Computed values

amorphous 1:4:1 indium-gallium-zinc oxide, Ga atom (bonded to 4 O; to 5 O without the defect; 2.58 Å from the defect) at an O vacancy (charge 0; the missing O was bonded to 3 Ga; nearest metals Ga at 1.5 Å, Ga at 1.6 Å, Ga at 2.6 Å, Ga at 3.5 Å and Zn at 3.5 Å) by HSE06 on r2SCAN geometries (remark: such values missed their lab check; a learned potential made the glass) => nuclear quadrupole coupling constant C_Q of ⁷¹Ga 40.6 MHz
reaction TiF4* → TiF3* + F* on Al-terminated γ-TiAl(110) precovered with 17.5 Al per nm², surface cell area 1.37 nm² by harmonic transition-state theory on optB88-vdW//rev-vdW-DF2 (remark: the same calculation in rev-vdW-DF2 missed its lab check on clean surfaces' barriers; the saddle has no imaginary mode on a rigid slab; may be too fast, as any rise to the separated fragments isn't counted) => log₁₀ of the forward rate constant kf (s⁻¹) at 200 °C 6.0, log₁₀ of the forward rate constant kf (s⁻¹) at 300 °C 7.3, log₁₀ of the forward rate constant kf (s⁻¹) at 400 °C 8.3, log10 γ at 300 °C, γ = reaction probability per gas-surface collision 0.0
the reaction SiH3N(CH3)2* → SiH2N(CH3)2* + H* on Si-terminated CoSi2(111) precovered with 3.6 N(CH3)2 per nm², 1.12 nm² cell by RPBE//rev-vdW-DF2 (remark: the reactant is unbound in this method, so this means little) => reaction barrier measured from the adsorbed reactant 1.18 eV
Fe_3/RuO2(110) (clean surface), no chemical reaction with the support by r2SCAN+rVV10 (remark: this method missed its lab check; rests on an intact structure that is metastable against reacting with the surface; the slab's magnetism may be an artefact) => energy change on going from the flat-lying to the heaped or upright form 1.97 eV
amorphous indium-zinc oxide (2:1 In:Zn), O atom (bonded to 3 In and 1 Zn at 2.01 to 2.25 Å), defect-free quenched configuration #7 by LAK on r2SCAN geometries (remark: such values missed their lab check; a learned potential made the glass) => ¹⁷O quadrupole coupling C_Q (eQV_zz/h) 2.41 MHz
SiH4 + F → SiH3 + HF reaction with all species adsorbed on Si/Ti-terminated Ti5Si3(0001) by optB88-vdW//rev-vdW-DF2 (remark: not checked against measurements; the program warned about an electronic state) => reaction energy for separately adsorbed reactants and products 2.40 eV
gaseous BCl3(NCMe), name: (acetonitrile)trichloroboron by binary-encounter-Bethe (BEB) theory on Hartree-Fock orbitals with an ωB97M-V threshold (remark: this method missed its lab check) => total electron ionization (EI) cross-section maximum 17.1 Å²
Ti(CH3)Cl3* scission to Ti(CH2)Cl3* + H* on Al-terminated Al3Ti (110) precovered by 17.1 H nm⁻², surface cell area 1.4 nm² by harmonic transition-state theory on r2SCAN+rVV10//rev-vdW-DF2 (remark: the same calculation in rev-vdW-DF2 missed its lab check on clean surfaces' barriers; the search may have missed a lower arrangement of the layer; a lower path may have been missed; any barrier to entering the layer is left out; may be too fast, as any rise to the separated fragments isn't counted) => log10 of the unblocked reaction probability per gas-surface encounter at 300 °C (no blocking by the layer) -5.4
polar orthorhombic (Pca21) Hf0.5Zr0.5O2 with Zn on 3.12% of the cation sites and W on 3.12% of the cation sites, fully relaxed, single Hf15Zr15ZnWO64 SQS by r2SCAN (remark: not checked against measurements) => VRH bulk modulus 193 GPa, Hill shear modulus, GH 104 GPa
amorphous TeO2 network, reaction Te-O + NH3 → Te-NH2 + H-O of one molecule with one Te-O bond, one site chosen for a low-lying TS, d(Te–O) = 1.95 Å, ∠Te–O–Te = 134°, 4 O on the attacked Te, 2 Te on the leaving O by PBE0-D3(BJ) on r2SCAN+rVV10 geometries (remark: a learned potential made the glass) => theoretical band gap at Γ of the host cell before the molecule is added 4.68 eV, theoretical zone-centre energy gap of the cell before the neighbouring molecule reacts 4.59 eV, theoretical HOMO–LUMO gap of the product cell at Γ 4.46 eV
monoclinic hafnium(IV) oxide, Nb replacing Hf next to an O vacancy defect (NbHf–VO), charge -1, spin 1, on the O site with 4 Hf at a mean 2.20 Å, about C1 symmetry, nucleus: Hf with 7 O at 2.04 to 2.28 Å, 3.32 Å from the atom with the most spin by PBEsol on HSE06 geometries => spin-up minus spin-down electron count in the atom's Voronoi cell 0.010 electrons
adsorbate-free (100) surface of Si0.5Ge0.5 with p(2×2)-ordered tilted dimers, surface Si atom (bonded to Si and 2 Ge, and to Cl of the adsorbate; 0.6 Å below the adsorbate-free surface's top heavy atom) beside intact adsorbed AlMe2Cl, at a coverage of 0.82/nm² by r2SCAN+rVV10 (remark: one random arrangement of the alloy; at best metastable, as a reacted form is lower) => d_Si-Si 2.34 Å, min. Si-Ge bond distance 2.41 Å, longest Si–Ge bond length 2.51 Å, Si–Cl bond length to the adsorbate 2.23 Å
short-circuited capacitor of tetragonal P4mm PbTiO3 (001) between a SrO-terminated SrRuO3(001) bottom electrode and a SrO-terminated SrVO3(001) top electrode, 17 cation planes thick, ending in TiO2, cubic perovskite SrRuO3 and cubic perovskite SrVO3 strained to fit the film, abrupt single-domain model, polarized away from the top interface, reached by spontaneous reversal from the opposite polarity, planes counted from the interface that the polarization points away from by r2SCAN+rVV10 (remark: not checked against measurements) => layer-projected DOS at the Fermi energy, cation layer 1 0.0010 per eV per cation, layer-projected DOS at the Fermi energy, cation layer 2 5.6e-05 per eV per cation, layer-projected DOS at the Fermi energy, cation layer 3 2.7e-05 per eV per cation, layer-projected DOS at the Fermi energy, cation layer 4 2.6e-06 per eV per cation, layer-projected DOS at the Fermi energy, cation layer 5 1.2e-06 per eV per cation, layer-projected DOS at the Fermi energy, cation layer 6 3.3e-07 per eV per cation
gas-phase dissociation InH2(SMe)⁺ → InH2 + SMe⁺ (rearranged) by ωB97M-V//ωB97X-D3(BJ) (remark: not checked against measurements) => ΔE_diss(0 K) 2.49 eV
inward diffusive transport of P at the mixed Ni–Si termination of NiSi(111), cell axes b < a < c, 1.3 P per nm², starting at the favoured surface site and ending at the favoured site ≤ 2.15 Å deep by rev-vdW-DF2 + harmonic transition-state theory (remark: not checked against measurements; the saddle leads to a state with a displaced host atom) => base-10 logarithm of the rate constant in s⁻¹ at 200 °C -24.2, base-10 logarithm of the rate constant in s⁻¹ at 300 °C -17.8, base-10 logarithm of the rate constant in s⁻¹ at 400 °C -13.3
prereaction complex for gas-phase formation of Ti(CH3O)4 and HI from Ti(CH3O)3I and CH3OH by protonolysis, singlet state by PW6B95-D3(BJ)//ωB97X-D3(BJ) (remark: not checked against measurements) => ΔH_298 with respect to the isolated reactants -43.5 kJ/mol
Zn_Al defect near the interface between amorphous Al2O3 and the amorphous InGaZnO4 beneath it, site in the amorphous Al2O3 film, 0.9 Å off interface 1, CN = 4 (O) by HSE06 (remark: one site in one model; includes a wider rearrangement of the stack; involves a charge at which the stack's own anions bond to each other; not converged with the cell's size; this method missed its lab check) => Fermi level above the amorphous InGaZnO4 VBM at which charge states +1 and -1 have equal formation energy 1.16 eV, Ec − E(+1/-1), amorphous InGaZnO4 1.47 eV, Fermi level above the amorphous Al2O3 VBM at which charge states +1 and -1 have equal formation energy 0.80 eV, Ec − E(+1/-1), amorphous Al2O3 4.64 eV
ScF3 in its bulk form (Pm-3m), etch reaction ScF3(s) + PEt3(g) → ScF3(PEt3)(g) by RPBE//r2SCAN+rVV10 (remark: only r2SCAN+rVV10 has a lab check's verdict) => overall ΔE per removed atom 1.36 eV
an extra Sb atom in amorphous SiBCN with 8% H, charge +1, mean over cells' lowest sites by r2SCAN (remark: this method missed its lab check; the glass is a bond-switching model; the guest binds to a flaw of the glass in some cells; charge or spin leaves the guest in some cells) => nearest-neighbor distance of Sb 1.96 Å
additional rhodium atom in the amorphous CaMgSi2O6 matrix, Fermi level at the middle of the band gap by DD-PBE0 on r2SCAN geometries (remark: not checked against measurements; a learned potential made the glass) => ground-state charge state 2 e
interstitial carbon close to the interface of SiO2 with the (1-100) face of 4H-SiC, interface 2, 5.1 Å inside the a-SiO2, the +2 charge state binding to 1 O and 1 Si, the -2 state to 1 O and 2 Si by TASK (remark: one site in one model; includes a wider rearrangement of the stack; the defect moves or rebonds away from this site; not converged with the cell's size; the same calculation in HSE06 missed its lab check) => defect effective U parameter centered on charge state +1 -0.38 eV
O2(ad) → 2 O(ad) on the Me-amd-precovered Ir(111) surface, 2.5 Me-amd per nm², 1.61 nm² cell, Me-amd: N,N'-dimethylacetamidinate by optB88-vdW//rev-vdW-DF2 (remark: not checked against measurements; an adsorbed state may be short-lived) => reaction energy for separately adsorbed reactants and products -2.10 eV
amorphous SiO2 with a surface OH density of 4.1 nm⁻², band of the bend of OH bonded to Si (mixed with the motion of the slab's own bonds; the higher in wavenumber of 2 such; one mode per cell) at the reacting site before the step O-H* + SiPh(OMe)3 → O-SiPh(OMe)2* + MeOH, cell area 1.5 nm² by rev-vdW-DF2 (remark: not checked against measurements; one small patch, and a learned potential made the glass; less sure, as it couples to atoms that were held) => IIR per cell (E ⊥ surface) 87 km/mol
O_i defect in amorphous In-Ga-Zn oxide, cation ratio In:Ga:Zn = 1:1:4, where, in charge state 0, a peroxide bond joins an O lying 2.00 Å from Zn and 2.20 Å from In to an O lying 1.97 and 1.99 Å from two Zn atoms by r2SCAN (remark: a learned potential made the glass; not checked against measurements, and a related check on crystals missed; a single hole may be bound too weakly; one site in one model; includes a lasting rearrangement of the glass; a lower form of another sort isn't counted) => effective correlation energy U_eff -0.29 eV